triclinic In2O5P (01-1) surface in P-1, #2, outermost layer O, subsurface O and In, from the bulk band edges
functional: r²SCAN
CBM depth below vacuum: 4.68 eV

Ge2MnO7Sr2 melilite (110) surface, outermost layer half a layer of Mn, subsurface 2 O
functional: r2SCAN+U
calculated band gap at the surface: 2.09 eV

LaSb3O9 in Cmcm, F on O's site, site 8f at 0 0.16 0.62
functional: r2SCAN with HSE06 band edges
remark: further charges may be stable
no. of unpaired electrons for defect charge +1: 0.00
no. of unpaired electrons for defect charge 0: 1

triclinic AlK3P2 in P-1, #2, Va_P, 2i site, fractional coordinates 0.41, 0.41, 0.96, growth regime where this defect forms most readily
functional: r2SCAN+rVV10 with HSE06 band edges
remark: further charges may be stable
defect formation energy at mid-gap: 0.83 eV

yttrium gallium garnet (YGG), N_O
functional: HSE
remark: further charges may be stable
(+3/+2) defect level above the top of the valence band: 1.07 eV
(+3/+2) defect level below the bottom of the conduction band: 4.28 eV
(+2/+1) defect level above the top of the valence band: 1.74 eV
(+2/+1) defect level below the bottom of the conduction band: 3.61 eV
(+1/0) defect level above the top of the valence band: 1.93 eV
(+1/0) defect level below the bottom of the conduction band: 3.41 eV

α-potassium yttrium double tungstate (110) surface, outermost layer O, subsurface 2 O, from the bulk band edges
functional: r²SCAN
CBM depth below vacuum: 3.19 eV

kotoite-type cobalt(II) orthoborate, Va_O^{0}, 8h position, fractional coordinates 0.2, 0.71, 0.36, under oxygen-rich conditions
functional: r2SCAN+U
total magnetic moment change ΔM: 0.0 μ_B

triclinic I10RuY6 (001) surface in P-1, #2, outermost layer I, subsurface I and I
functional: r2SCAN+rVV10
specific surface energy: 0.19 J m⁻²